Simulation summary

compound	space group	case	functional	remark	relaxation volume ΔV_rel of the 0 charge state [Å^3]	rate of change of formation energy with (001) in-plane biaxial tensile strain at charge 0 [meV/%]	slope of defect formation energy vs. axial tensile strain, uniaxial stress in the [100] direction, q = 0 [meV/%]
monoclinic HfO₂	P2₁/c, no. 14	Niᵢ, energetically preferred configuration in each charge state	r2SCAN	not checked against measurements	5.3	-113	-17